Simulation summary

Ga2CO [R-3m, rhombohedral] by r2SCAN50 => theoretical direct gap E_g,dir 2.945 eV